Calculated properties

Compound  Space group  System  measured  Theory  Result
trigonal AlVC₂  P3m1  zinc dopant on an aluminum site (4-fold site), +2% biaxial strain in the (0001) plane (indexed on the ordered cell), 25% Zn doping  -  PBEsol  lattice parameter a 3.465 Å; cell length c 8.245 Å; ⟨d⟩ from the doped site to its 4 NNs 2.102 Å; volume change per atom -0.328 %
rhombohedral NaBiS₂  R3̄m  chlorine dopant on a sulfur site, on 1 of 14 sublattice sites  -  r²SCAN  lattice parameter a 4.113 Å; cell length c 19.96 Å; ⟨d⟩ from the doped site to its 6 NNs 3.004 Å; volume change per atom 1.998 %
trigonal InAlPAs  P3m1  sulfur dopant on a phosphorus site, on 1 of 9 sublattice sites  -  PBE  lattice parameter a 4.120 Å; cell length c 6.806 Å; ⟨d⟩ from the doped site to its 4 NNs 2.587 Å; volume change per atom 0.799 %
tetragonal GeSi₅N₈  I4̄  aluminum dopant on a silicon site (site 2 of 2), Al doping level: 20%  -  r²SCAN  lattice parameter a 6.541 Å; cell length c 6.628 Å; ⟨d⟩ from the doped site to its 4 NNs 1.855 Å; volume change per atom 3.102 %
InAs  -  lead dopant on an indium site, Pb doping level: 6.25%  -  PBEsol  lattice parameter a 6.120 Å; ⟨d⟩ from the doped site to its 4 NNs 2.774 Å; volume change per atom 1.415 %
normal spinel MgGa₂O₄  -  -  a = 8.278 Å (spinel)  LDA  lattice parameter a 8.260 Å
Cd6MgSeTe6  Cm  In substituting for Cd (site 4 of 6), 8.33% In  -  PBE  lattice parameter a 20.19 Å; lattice parameter b 4.672 Å; cell length c 11.35 Å; ⟨d⟩ from the doped site to its 4 NNs 2.882 Å; volume change per atom 1.305 %
monoclinic In₂Ga₂P₃As  Cm  -  -  PBE  lattice parameter a 7.082 Å; lattice parameter b 4.091 Å; cell length c 13.65 Å; crystal density 4.579 g/cc; mean nearest-neighbour distance 2.464 Å; mean bond length at the Ga site for 4-fold coordination 2.450 Å
triclinic Mg₄SnGeSi₂N₈  P1  -  -  PBEsol  lattice parameter a 5.157 Å; lattice parameter b 5.473 Å; cell length c 6.637 Å
monoclinic Nb₂TiC₃  C2/m  silicon dopant on a carbon site (site 1 of 2), on 1 of 15 sublattice sites  -  PBE  lattice parameter a 5.503 Å; lattice parameter b 9.507 Å; cell length c 3.172 Å; ⟨d⟩ from the doped site to its 6 NNs 2.413 Å; volume change per atom 3.380 %
orthorhombic Ge₂Si  F222  antimony dopant on a silicon site, -1% (110) biaxial strain ({100} of the parent cubic lattice), 1 out of 10 replaced  -  PBEsol  lattice parameter a 5.551 Å; lattice parameter b 5.732 Å; cell length c 16.58 Å; ⟨d⟩ from the doped site to its 4 NNs 2.625 Å; volume change per atom 1.581 %
orthorhombic YSc₂In₂N₅  Imm2  -  -  r²SCAN  lattice parameter a 3.285 Å; lattice parameter b 4.681 Å; cell length c 16.34 Å; crystal density 6.323 g/cc; mean nearest-neighbour distance 2.286 Å; shortest interatomic distance 2.262 Å
trigonal WMoSe₄  P3̄m1  niobium dopant on a tungsten site, Nb doping level: 25%  -  PBE+D3(BJ)  lattice parameter a 3.293 Å; cell length c 25.40 Å; ⟨d⟩ from the doped site to its 6 NNs 2.570 Å; volume change per atom 0.668 %
orthorhombic Ge₂SSe  Pmc2₁  -  -  rev-vdW-DF2  lattice parameter a 3.787 Å; lattice parameter b 4.357 Å; cell length c 10.82 Å; crystal density 4.768 g/cc; mean nearest-neighbour distance 2.486 Å; average interlayer spacing 5.410 Å
monoclinic Hf₂ZrSe₆  C2/m  -  -  PBE+D3(BJ)  lattice parameter a 13.74 Å; lattice parameter b 3.726 Å; cell length c 8.844 Å; crystal density 7.013 g/cc; mean nearest-neighbour distance 2.667 Å; interaxial angle β in the conventional cell 105.3 deg
ZrSiC2  P3m1  V substituting for Zr (site 3 of 3), 16.7% V  -  PBEsol  lattice parameter a 3.267 Å; cell length c 16.53 Å; ⟨d⟩ from the doped site to its 4 NNs 1.984 Å; volume change per atom -3.118 %